Simulation summary

Task: estimate the r2SCAN+rVV10 result for a surface Ru atom (bonded to 6 Al and 4 Ru, and to C of the adsorbate; 0.1 Å above the adsorbate-free surface's top heavy atom) beside intact adsorbed CF3 on bare RuAl(110) (coverage 1.00 per nm²) (remark: at best metastable, as a reacted form is lower).
Answer: d_min(Ru–Al) 2.59 angstrom, longest Ru-Al bond distance 2.73 angstrom, smallest bonded Ru–Ru distance 2.91 angstrom, largest bonded Ru–Ru distance 3.04 angstrom and ruthenium–carbon bond distance to the adsorbate 2.08 angstrom